Calculated properties

Compound & System & Method & Remark & gas-phase electronic term ΔE‡_gas of the Gibbs energy of activation at 25 °C [kJ mol⁻¹] & Continuum solvation component of the Gibbs free energy barrier at 25 °C [kJ mol⁻¹] & Zero-point energy contribution to the Gibbs free energy of activation at 25 °C [kJ mol⁻¹] & Thermal correction to ΔH‡ at 25 °C (ZPE not included) [kJ mol⁻¹] & -TΔS term in the Gibbs free energy barrier at 25 °C [kJ mol⁻¹] \\
\hline
oxidation of SiF₃-SiH₃ (a cluster analogue of silicon) at its Si-Si linkage by H₂O₂ plus HCl in aqueous media & 3 additional explicit water molecules, 1 M preassociated etchant, stepwise oxidation & ωB97M-V/SMD//B3LYP-D4 & this method missed its lab check & 98.9 & -81.8 & -4.6 & 0.6 & 51.0 \\
HCl-induced splitting of the Si–N bond in a water-solvated silicon nitride cluster (Si(NHSiH₃)₂F-NHSiH₃) & reactants plus 3 explicit H2O, preformed etchant complex conc. 1 M, associative mechanism & ωB97M-V/SMD//B3LYP-D4 & this method missed its lab check; ωB97M-V's Si-N barriers are far below those from measured etch rates & -70.8 & 67.3 & 5.3 & 6.1 & 40.4 \\
reaction of the HF₂⁻ anion with Si(GeH₃)(SiH₃)(OH)–GeH₃ (model compound for SiGe) that cleaves the Si–Ge linkage in water & 1 M etchant, 3 more waters treated explicitly, associative channel & ωB97M-V/SMD//B3LYP-D4 & this method missed its lab check; ωB97M-V's barriers for Ge and SiGe are far above those from measured etch rates & -95.2 & 87.2 & 6.5 & -2.3 & 60.3 \\
Si-H bond of Si(SiH₃)F₂-H, a cluster model of Si, cleaved in water by HF with H₃O⁺ & reactants plus 3 explicit H2O, preformed etchant complex conc. 1 M, associative mechanism & ωB97M-V/SMD//B3LYP-D4 & this method missed its lab check & 11.6 & 0.4 & 4.1 & 1.7 & 48.8 \\
aqueous In-As scission with H₃PO₄ as the etching species (InCl₂(H₂O)-AsH₂ cluster for InAs) & explicit solvation by 3 further H2O, 1 mol dm⁻³ etchant, mechanism in which the metal first coordinates the new ligand & ωB97M-V/SMD//B3LYP-D4 & this method missed its lab check; the metal has fewer neighbors than in many solids, so may react far more easily than its film; the metal may hold too few waters; ωB97M-V's barriers on metals are below measured ones & 118.7 & -46.0 & -7.3 & -1.2 & 3.9 \\
Si–O bond scission by water in the low-k SiOCH cluster model Si(CH₃)₃–OH under aqueous conditions & 3 additional explicit water molecules, pure water, direct pathway without an adduct & ωB97M-V/SMD//B3LYP-D4 & this method missed its lab check & 123.2 & -16.0 & 1.7 & -3.6 & 49.9 \\
aqueous cleavage of the Ge-Si bond of GeH2-Si on an edge of a ten-atom cage cut from silicon and capped with H, as on a (100) face, with Si elsewhere (a cluster model of SiGe) by water & 3 additional explicit water molecules, pure water, direct pathway without an adduct & ωB97M-V/SMD//B3LYP-D4 & this method missed its lab check; rough, as its top isn't a saddle; ωB97M-V's barriers for Ge and SiGe are far above those from measured etch rates & 183.2 & -53.7 & 0.3 & 2.2 & 40.7 \\
the aqueous cleavage of the Si-N bond of Si(NHSiH3)(NH2)2-NH2 (a cluster model of silicon nitride) by H3PO4 with H3O⁺ & 3 further explicit waters, etchant at 1 mol/L, its parts already together, associative path & ωB97M-V/SMD//B3LYP-D4 & this method missed its lab check; ωB97M-V's Si-N barriers are far below those from measured etch rates & -66.4 & 119.9 & -17.3 & 1.8 & -4.6 \\
Ga(OH)₂(H₂O)-OGa(OH)₂(H₂O) + NH₂OH(aq) (Ga–O cleavage, attack via the etchant's O, Ga₂O₃ cluster model) & explicit solvation by 3 further H2O, 1 mol dm⁻³ etchant, mechanism in which the metal first coordinates the new ligand & ωB97M-V/SMD//B3LYP-D4 & this method missed its lab check; the metal has fewer neighbors than in many solids, so may react far more easily than its film; the metal may hold too few waters; ωB97M-V's barriers on metals are below measured ones; forms with a further bridge, which can be much lower, were left out & 30.8 & 0.7 & -3.3 & -2.0 & 3.7 \\
reaction in water of the HF₂⁻ anion with the silicon nitride model compound Si(OH)₃-NH₂ to break the Si–N bond & microsolvated with 1 extra H2O, 1 mol·L⁻¹ etchant, associative (via adduct) & ωB97M-V/SMD//B3LYP-D4 & this method missed its lab check; with so few waters the barrier may be far off; ωB97M-V's Si-N barriers are far below those from measured etch rates & -73.5 & 56.2 & 12.6 & -2.5 & 54.3 \\
OH⁻ attack in water that cleaves the Ge–O bond of Ge(OH)₃-OSiH₃ (a molecular model of SiGe oxide) & 1 M etchant, 6 more waters treated explicitly, associative channel & ωB97M-V/SMD//B3LYP-D4 & this method missed its lab check & 31.9 & 6.7 & -4.0 & -0.4 & -1.4 \\
aqueous oxidation of the Si-Si bond of SiH2-SiH2 in the ring SiH2(SiH2)5 (a cluster model of amorphous silicon) by peracetic acid & concerted oxidation with 3 additional explicit waters, etchant concentration 1 mol L⁻¹ & ωB97M-V/SMD//B3LYP-D4 & this method missed its lab check & 114.3 & -48.1 & -2.5 & 0.3 & 53.4 \\
aqueous oxidation of the Si-Si bond of SiH(OSiH3)2-SiH3 (a cluster model of silicon's native oxide) by ClO⁻ & stepwise oxidation mechanism, 3 additional explicit waters, etchant concentration 1 mol/L & ωB97M-V/SMD//B3LYP-D4 & this method missed its lab check; only the oxidant's O transfer was searched, and its Cl transfer may be much faster & -92.9 & 53.2 & 12.1 & -3.9 & 66.7 \\
acid hydrolysis of the Si–N bond in the silicon nitride cluster model Si(OH)₃-NHSiH₃ by H₃O⁺ in aqueous solution & 1 M etchant, 6 more waters treated explicitly, associative channel & ωB97M-V/SMD//B3LYP-D4 & this method missed its lab check; ωB97M-V's Si-N barriers are far below those from measured etch rates & -116.9 & 73.9 & 18.2 & -3.5 & 62.7 \\
Si₄O₆ cage with one Si(OH)-O corner and H on the rest + H₃PO₄ (aq), Si-O bond cleavage (model of SiO₂) & 1 M etchant, 3 more waters treated explicitly, associative channel & ωB97M-V/SMD//B3LYP-D4 & this method missed its lab check & -48.2 & 40.1 & 5.5 & -4.2 & 65.0 \\
oxidation of the Si-C bond in the SiC-or-SiCO model cluster Si(OH)F₂-CH₂SiH₃ by H₂O₂ in water & stepwise oxidation mechanism, 3 additional explicit waters, etchant concentration 1 mol/L & ωB97M-V/SMD//B3LYP-D4 & this method missed its lab check; probably too high, as this functional overestimates saddles with a long O-O bond & 41.7 & 39.6 & 1.3 & -0.4 & 53.1 \\
aqueous cleavage of the B-O bond of [BF3-OSiH3]⁻ (a cluster model of borosilicate glass) by acid hydrolysis with H3O⁺ & 3 additional explicit water molecules, 1 M etchant, direct pathway without adduct formation & ωB97M-V/SMD//B3LYP-D4 & this method missed its lab check & -381.4 & 433.1 & 2.2 & 4.0 & 42.5 \\
aqueous cleavage of the Si-O bond of Si(CH=CH2)(CH3)2-OSiH3 (a cluster model of a silylated oxide or low-k film) by H3PO4 & 3 additional explicit water molecules, 1 M etchant, direct pathway without adduct formation & ωB97M-V/SMD//B3LYP-D4 & this method missed its lab check & -18.6 & 58.0 & 0.6 & -1.3 & 57.9 \\
combined attack of HF and H₃O⁺ on an InF₂(H₂O)-OIn(OH)₂(H₂O) cluster representing In₂O₃ with In–O bond rupture in aqueous medium & explicit solvation by 3 extra waters, 1 molar etchant in preassociated form, bond from metal to entering group formed first & ωB97M-V/SMD//B3LYP-D4 & this method missed its lab check; the metal has fewer neighbors than in many solids, so may react far more easily than its film; the metal may hold too few waters; ωB97M-V's barriers on metals are below measured ones; forms with a further bridge, which can be much lower, were left out & -15.7 & 75.9 & -7.4 & 2.9 & -7.0 \\
the aqueous cleavage of the Si-Si bond of SiH(SiH3)2-SiH3 (a cluster model of silicon) by water & 1 further explicit water, in pure water, direct path with no adduct & ωB97M-V/SMD//B3LYP-D4 & this method missed its lab check; a structure keeps a stray imaginary mode & 159.7 & -35.1 & 0.9 & -2.3 & 39.8 \\
the aqueous oxidation of the Si-H bond of Si(OH)3-H by H2O2 with NH3 & 3 further explicit waters, etchant at 1 mol/L, its parts already together, multistep oxidation & ωB97M-V/SMD//B3LYP-D4 & this method missed its lab check; probably too high, as this functional overestimates saddles with a long O-O bond & 23.9 & -4.7 & 10.4 & -3.1 & 59.4 \\
Ti-N bond cleavage of Ti(OH)₃-NHTi(OH)₃ by aqueous HO₂⁻ with retention of its O-O bond, as a cluster model of the oxidised surface of a nitride of Ti & explicit solvation by 3 further H2O, 1 mol dm⁻³ etchant, mechanism in which the metal first coordinates the new ligand & ωB97M-V/SMD//B3LYP-D4 & this method missed its lab check; the metal has fewer neighbors than in many solids, so may react far more easily than its film; the metal may hold too few waters; ωB97M-V's barriers on metals are below measured ones; forms with a further bridge, which can be much lower, were left out & -0.1 & 41.0 & -13.9 & 1.8 & -4.1 \\
the aqueous cleavage of the Ga-N bond of Ga(OH)2(H2O)-NHGa(OH)2(H2O) (a cluster model of GaN) by acetic acid & 3 further explicit waters, etchant at 1 mol/L, a path on which the metal first binds the new group & ωB97M-V/SMD//B3LYP-D4 & this method missed its lab check; the metal has fewer neighbors than in many solids, so may react far more easily than its film; the metal may hold too few waters; ωB97M-V's barriers on metals are below measured ones; forms with a further bridge, which can be much lower, were left out & 52.0 & -1.3 & -2.8 & -3.6 & 10.1 \\
Si–O cleavage reaction Si(CH₃)(OH)₂–OSi(OH)₃ + HF + HCl in water (cluster model of low-k OSG) & reactants plus 3 explicit H2O, preformed etchant complex conc. 1 M, associative mechanism & ωB97M-V/SMD//B3LYP-D4 & this method missed its lab check & -77.3 & 45.2 & 14.7 & -2.3 & 61.9 \\